Computed values

* gaseous Co(OH)2, name: dihydroxocobalt: ωB97M-V//ωB97X-D3(BJ) Co 3d share of the extra electron's orbital in the relaxed anion 93 %, root-mean-square radius of the extra electron's orbital in the relaxed anion 0.9 Å
* gaseous CoBr(CO)2, name: bromodicarbonylcobalt: ωB97M-V//ωB97X-D3(BJ) (remark: spin-contaminated) Co 3d share of the extra electron's orbital in the relaxed anion 89 %, Co 4s share of the extra electron's orbital in the relaxed anion 9 %, root-mean-square radius of the extra electron's orbital in the relaxed anion 0.9 Å
* gaseous CoCp(CO)2, name: dicarbonyl(cyclopentadienyl)cobalt: ωB97M-V//ωB97X-D3(BJ) (remark: spin-contaminated) Co 3d share of the extra electron's orbital in the relaxed anion 62 %, C 2p share of the extra electron's orbital in the relaxed anion 21 %, C 2s share of the extra electron's orbital in the relaxed anion 12 %, share of the extra electron's orbital in the relaxed anion that lies outside the free atoms' occupied shells 4 %, root-mean-square radius of the extra electron's orbital in the relaxed anion 1.6 Å
* gaseous Co(NO), name: nitrosylcobalt: ωB97M-V//ωB97X-D3(BJ) (remark: spin-contaminated) Co 3d share of the extra electron's orbital in the relaxed anion 88 %, Co 4s share of the extra electron's orbital in the relaxed anion 6 %, N 2p share of the extra electron's orbital in the relaxed anion 4 %, root-mean-square radius of the extra electron's orbital in the relaxed anion 1.0 Å
* gaseous CoCl2(AsH3), name: (arsine)dichlorocobalt: ωB97M-V//ωB97X-D3(BJ) Co 3d share of the extra electron's orbital in the relaxed anion 87 %, Cl 3p share of the extra electron's orbital in the relaxed anion 5 %, Co 4s share of the extra electron's orbital in the relaxed anion 5 %, root-mean-square radius of the extra electron's orbital in the relaxed anion 1.1 Å
* gaseous CoCl2(NMe3), name: dichloro(trimethylamine)cobalt: ωB97M-V//ωB97X-D3(BJ) Co 3d share of the extra electron's orbital in the relaxed anion 82 %, Co 4s share of the extra electron's orbital in the relaxed anion 11 %, root-mean-square radius of the extra electron's orbital in the relaxed anion 1.1 Å
* gaseous CoOCl, name: chlorooxocobalt: ωB97M-V//ωB97X-D3(BJ) Co 3d share of the extra electron's orbital in the relaxed anion 56 %, Co 4s share of the extra electron's orbital in the relaxed anion 33 %, O 2p share of the extra electron's orbital in the relaxed anion 10 %, root-mean-square radius of the extra electron's orbital in the relaxed anion 1.3 Å
* gaseous CoF(OH), name: fluoro(hydroxo)cobalt: ωB97M-V//ωB97X-D3(BJ) Co 3d share of the extra electron's orbital in the relaxed anion 50 %, Co 4s share of the extra electron's orbital in the relaxed anion 46 %, root-mean-square radius of the extra electron's orbital in the relaxed anion 1.5 Å
* gaseous CoCl2(NH2), name: amidodichlorocobalt: ωB97M-V//ωB97X-D3(BJ) Co 3d share of the extra electron's orbital in the relaxed anion 87 %, Cl 3p share of the extra electron's orbital in the relaxed anion 9 %, root-mean-square radius of the extra electron's orbital in the relaxed anion 1.1 Å